BeAl2SiN4 [Pc]
functional: r²SCAN+rVV10 with independent particles and HSE06's gap
Abbe number (νd): 52.0
spread of the absorption onset energy E_onset between polarisations: 0.14 eV
high-frequency dielectric constant ε∞ in the independent-particle approximation: 4.02
photovoltaic efficiency limit for an absorber thickness of 500 nm: 0.0 %
abs. coeff. (589 nm): 0.00 per μm

monoclinic YAl7N8 [Cm]
functional: r²SCAN with independent particles and HSE06's gap
Abbe number (νd): 35.5
spread of the absorption onset energy E_onset between polarisations: 0.29 eV
high-frequency dielectric constant ε∞ in the independent-particle approximation: 4.35
photovoltaic efficiency limit for an absorber thickness of 500 nm: 0.0 %
abs. coeff. (589 nm): 0.00 per μm

rhombohedral YSc(BO3)2 [R-3]
functional: r²SCAN with independent particles and HSE06's gap
Abbe number (νd): 58.3
spread of the absorption onset energy E_onset between polarisations: 0.28 eV
high-frequency dielectric constant ε∞ in the independent-particle approximation: 3.14
photovoltaic efficiency limit for an absorber thickness of 500 nm: 0.0 %
abs. coeff. (589 nm): 0.00 per μm

hexagonal YGaO3 [P63cm]
functional: r²SCAN with independent particles and HSE06's gap
Abbe number (νd): 43.6
spread of the absorption onset energy E_onset between polarisations: 0.14 eV
high-frequency dielectric constant ε∞ in the independent-particle approximation: 3.63
photovoltaic efficiency limit for an absorber thickness of 500 nm: 0.0 %
abs. coeff. (589 nm): 0.00 per μm

PdSe2O5 [C2/c]
functional: r²SCAN with independent particles and HSE06's gap
Abbe number (νd): 23.5
spread of the absorption onset energy E_onset between polarisations: 0.15 eV
high-frequency dielectric constant ε∞ in the independent-particle approximation: 4.13
photovoltaic efficiency limit for an absorber thickness of 500 nm: 1.2 %
abs. coeff. (589 nm): 0.00 per μm

KMgH3 [Pm-3m]
functional: r²SCAN with independent particles and HSE06's gap
Abbe number (νd): 26.2
spread of the absorption onset energy E_onset between polarisations: 0.00 eV
high-frequency dielectric constant ε∞ in the independent-particle approximation: 3.14
photovoltaic efficiency limit for an absorber thickness of 500 nm: 0.0 %
abs. coeff. (589 nm): 0.00 per μm

orthorhombic MgZnS2 [Pna21]
functional: r²SCAN with independent particles and HSE06's gap
Abbe number (νd): 22.1
spread of the absorption onset energy E_onset between polarisations: 0.03 eV
high-frequency dielectric constant ε∞ in the independent-particle approximation: 4.47
photovoltaic efficiency limit for an absorber thickness of 500 nm: 0.0 %
abs. coeff. (589 nm): 0.00 per μm

monoclinic RbMo3Cl7 [C2/c]
functional: r²SCAN+U+rVV10 with independent particles and r²SCAN+U+rVV10's gap
Abbe number (νd): 7.1
spread of the absorption onset energy E_onset between polarisations: 0.07 eV
high-frequency dielectric constant ε∞ in the independent-particle approximation: 5.28

wurtzite AlN [P63mc]
functional: r²SCAN with independent particles and HSE06's gap
Abbe number (νd): 44.9
spread of the absorption onset energy E_onset between polarisations: 0.24 eV
high-frequency dielectric constant ε∞ in the independent-particle approximation: 3.97
photovoltaic efficiency limit for an absorber thickness of 500 nm: 0.0 %
abs. coeff. (589 nm): 0.00 per μm
expt.: electronic permittivity = 4.6

Y2Hf2O5Se2 [I4/mmm]
functional: r²SCAN with independent particles and HSE06's gap
Abbe number (νd): 17.7
spread of the absorption onset energy E_onset between polarisations: 0.76 eV
high-frequency dielectric constant ε∞ in the independent-particle approximation: 5.20
photovoltaic efficiency limit for an absorber thickness of 500 nm: 2.8 %
abs. coeff. (589 nm): 0.00 per μm

rhombohedral MgHgO2 [R-3m]
functional: r²SCAN with independent particles and HSE06's gap
Abbe number (νd): 18.6
spread of the absorption onset energy E_onset between polarisations: 0.13 eV
high-frequency dielectric constant ε∞ in the independent-particle approximation: 4.74
photovoltaic efficiency limit for an absorber thickness of 500 nm: 0.1 %
abs. coeff. (589 nm): 0.00 per μm

Ga2TeS2 [I41md]
functional: r²SCAN with independent particles and HSE06's gap
Abbe number (νd): 11.7
spread of the absorption onset energy E_onset between polarisations: 0.05 eV
high-frequency dielectric constant ε∞ in the independent-particle approximation: 6.02
photovoltaic efficiency limit for an absorber thickness of 500 nm: 2.7 %
abs. coeff. (589 nm): 0.00 per μm

rhombohedral LaGaO3
functional: r²SCAN with independent particles and HSE06's gap
Abbe number (νd): 42.6
spread of the absorption onset energy E_onset between polarisations: 0.18 eV
high-frequency dielectric constant ε∞ in the independent-particle approximation: 4.27
photovoltaic efficiency limit for an absorber thickness of 500 nm: 0.0 %
abs. coeff. (589 nm): 0.00 per μm

tetragonal MgZn3Se4 [I-42m]
functional: an independent-particle absorption spectrum (r²SCAN+rVV10, shifted to G0W0's gap)
Abbe number (νd): 16.7
photon energy at α = 1 × 10⁴ cm⁻¹: 3.21 eV
independent-particle birefringence Δn in the long-wavelength limit: 0.000
spread of the absorption onset energy E_onset between polarisations: 0.00 eV
index of refraction n(λ → ∞) at the independent-particle level: 2.30
high-frequency dielectric constant ε∞ in the independent-particle approximation: 5.30

orthorhombic Y3VO6 [Ibca]
functional: r²SCAN with independent particles and HSE06's gap
Abbe number (νd): 37.3
spread of the absorption onset energy E_onset between polarisations: 0.04 eV
high-frequency dielectric constant ε∞ in the independent-particle approximation: 3.65
photovoltaic efficiency limit for an absorber thickness of 30 nm: 0.2 %
abs. coeff. (589 nm): 0.00 per μm

monoclinic SiPN3 [P21]
functional: r²SCAN with independent particles and HSE06's gap
Abbe number (νd): 48.4
spread of the absorption onset energy E_onset between polarisations: 0.39 eV
high-frequency dielectric constant ε∞ in the independent-particle approximation: 3.76
photovoltaic efficiency limit for an absorber thickness of 500 nm: 0.0 %
abs. coeff. (589 nm): 0.00 per μm

triclinic BaGa2GeS6 [P1]
functional: r²SCAN with independent particles and HSE06's gap
Abbe number (νd): 17.4
spread of the absorption onset energy E_onset between polarisations: 0.11 eV
high-frequency dielectric constant ε∞ in the independent-particle approximation: 5.31
photovoltaic efficiency limit for an absorber thickness of 500 nm: 0.7 %
abs. coeff. (589 nm): 0.00 per μm

monoclinic LiCu5I6 [C2]
functional: r²SCAN with independent particles and HSE06's gap
Abbe number (νd): 16.0
spread of the absorption onset energy E_onset between polarisations: 0.01 eV
high-frequency dielectric constant ε∞ in the independent-particle approximation: 4.84
photovoltaic efficiency limit for an absorber thickness of 500 nm: 3.9 %
abs. coeff. (589 nm): 0.00 per μm

monoclinic Ga2O3
functional: r²SCAN with independent particles and HSE06's gap
Abbe number (νd): 42.4
spread of the absorption onset energy E_onset between polarisations: 0.67 eV
high-frequency dielectric constant ε∞ in the independent-particle approximation: 3.46
photovoltaic efficiency limit for an absorber thickness of 500 nm: 0.0 %
abs. coeff. (589 nm): 0.00 per μm
expt.: electronic permittivity = 3.7 (from n squared)

LiInO2 [I41/amd]
functional: r²SCAN with independent particles and HSE06's gap
Abbe number (νd): 33.7
spread of the absorption onset energy E_onset between polarisations: 0.06 eV
high-frequency dielectric constant ε∞ in the independent-particle approximation: 3.65
photovoltaic efficiency limit for an absorber thickness of 500 nm: 0.0 %
abs. coeff. (589 nm): 0.00 per μm

orthorhombic Ba2Lu2O5 [Ima2]
functional: r²SCAN with independent particles and HSE06's gap
Abbe number (νd): 38.2
spread of the absorption onset energy E_onset between polarisations: 0.91 eV
high-frequency dielectric constant ε∞ in the independent-particle approximation: 3.61
photovoltaic efficiency limit for an absorber thickness of 500 nm: 0.0 %
abs. coeff. (589 nm): 0.00 per μm

ScAl(BO3)2 [R-3]
functional: r²SCAN with independent particles and HSE06's gap
Abbe number (νd): 63.7
spread of the absorption onset energy E_onset between polarisations: 0.06 eV
high-frequency dielectric constant ε∞ in the independent-particle approximation: 3.13
photovoltaic efficiency limit for an absorber thickness of 500 nm: 0.0 %
abs. coeff. (589 nm): 0.00 per μm

tetragonal Ba2SeO5 [I4mm]
functional: r²SCAN with independent particles and HSE06's gap
Abbe number (νd): 48.2
spread of the absorption onset energy E_onset between polarisations: 0.57 eV
high-frequency dielectric constant ε∞ in the independent-particle approximation: 3.24
photovoltaic efficiency limit for an absorber thickness of 500 nm: 0.0 %
abs. coeff. (589 nm): 0.00 per μm

La3Sc2Ga3O12 [Ia-3d]
functional: r²SCAN with independent particles and HSE06's gap
Abbe number (νd): 43.3

ilmenite-type ZnTiO3 [R-3]
functional: r²SCAN+rVV10 with independent particles and HSE06's gap
Abbe number (νd): 26.1
spread of the absorption onset energy E_onset between polarisations: 0.11 eV
high-frequency dielectric constant ε∞ in the independent-particle approximation: 4.85
photovoltaic efficiency limit for an absorber thickness of 500 nm: 0.0 %
abs. coeff. (589 nm): 0.00 per μm

O-form P2O5
functional: r²SCAN with independent particles and HSE06's gap
Abbe number (νd): 83.9
spread of the absorption onset energy E_onset between polarisations: 0.36 eV
high-frequency dielectric constant ε∞ in the independent-particle approximation: 2.47
photovoltaic efficiency limit for an absorber thickness of 500 nm: 0.0 %
abs. coeff. (589 nm): 0.00 per μm

Cs2Mg3Te4 [Ibam]
functional: r²SCAN+rVV10 with independent particles and HSE06's gap
Abbe number (νd): 13.7
spread of the absorption onset energy E_onset between polarisations: 0.06 eV
high-frequency dielectric constant ε∞ in the independent-particle approximation: 4.76
photovoltaic efficiency limit for an absorber thickness of 500 nm: 0.3 %
abs. coeff. (589 nm): 0.00 per μm

ilmenite-type MnGeO3
functional: r²SCAN with independent particles and HSE06's gap
Abbe number (νd): 38.0
spread of the absorption onset energy E_onset between polarisations: 0.38 eV
high-frequency dielectric constant ε∞ in the independent-particle approximation: 3.78
photovoltaic efficiency limit for an absorber thickness of 30 nm: 0.0 %
abs. coeff. (589 nm): 0.00 per μm

Cs2NaMoBr6 [Fm-3m]
functional: r²SCAN+U+rVV10 with independent particles and r²SCAN+U+rVV10's gap
Abbe number (νd): 18.6
high-frequency dielectric constant ε∞ in the independent-particle approximation: 3.61

Gd2Mo4O15 [P-1]
functional: r²SCAN+U with independent particles and r²SCAN+U's gap
Abbe number (νd): 14.0
spread of the absorption onset energy E_onset between polarisations: 0.38 eV
high-frequency dielectric constant ε∞ in the independent-particle approximation: 4.62
abs. coeff. (589 nm): 0.00 per μm
photovoltaic efficiency limit for an absorber thickness of 30 nm: 0.75 %

orthorhombic RbF3 [P212121]
functional: an independent-particle absorption spectrum (r²SCAN, shifted to HSE06's gap)
Abbe number (νd): 11.8
independent-particle birefringence Δn in the long-wavelength limit: 0.353
spread of the absorption onset energy E_onset between polarisations: 0.03 eV
index of refraction n(λ → ∞) at the independent-particle level: 1.72
high-frequency dielectric constant ε∞ in the independent-particle approximation: 2.95
computed blueshift of the optical absorption onset from the electronic band gap: 0.03 eV

rhombohedral Ca3MoO6 [R-3]
functional: r²SCAN with independent particles and G0W0's gap
Abbe number (νd): 24.1
spread of the absorption onset energy E_onset between polarisations: 0.00 eV
high-frequency dielectric constant ε∞ in the independent-particle approximation: 3.99
photovoltaic efficiency limit for an absorber thickness of 500 nm: 0.0 %
abs. coeff. (589 nm): 0.00 per μm